DFT results

LiMgPtSb (F-43m), (110)-oriented surface, film 6.9 angstroms in thickness; rMS-RPBEl (remark: doubtful: it includes the strain energy of another functional's geometry); specific surface energy 0.56 J m⁻²
Nb6CN2 (P312); r²SCAN; density of states within about 0.4 eV of the Fermi energy 0.340 states/eV per atom
La2PtAl6Si4 (R-3m); PET-OMat-S (machine-learned potential); elastic constant C44 37.26 GPa; νH 0.311; longitudinal acoustic velocity (polycrystalline average) 5.306 km/s; S-wave velocity of the polycrystalline material 2.779 km/s; Debye temperature from elastic constants 336.4 K
TiCuAl4 (I4/mmm), W substituting for Ti, 1 in 4; WC; density of states within about 0.4 eV of the Fermi energy 0.605 states/eV per atom